compound & space group & functional & remark & result \\
\hline
Pt$_{9}$TaTi$_{2}$ & P4/mmm, tetragonal & DFT (r2SCAN) & - & DOS(E$_{F}$) (with SOC) 0.65 per eV per atom; E$_{coh}$ (SOC) 6.06 eV atom⁻¹ \\
Au$_{5}$Pt$_{3}$La$_{4}$ & Pm, monoclinic & DFT (r2SCAN) & metallic, and in good metals electrons carry most of the heat & B/G ratio 3.66; P-wave velocity V$_{P}$ 3.21 km s⁻¹; v$_{t}$ 1.44 km s⁻¹; mean sound velocity v$_{m}$ 1.62 km s⁻¹; Θ$_{D}$ 170 K; minimum lattice thermal conductivity κ$_{min}$ 0.42 W/m-K \\
TaV2Ga & P4/mmm & DFT (r2SCAN) & - & average interband ε₂ between 800 and 2500 nm 29 \\
Fr2PdP & Amm2 & r²SCAN+rVV10 & - & DOS(E$_{F}$) (with SOC) 0.38 per eV per atom \\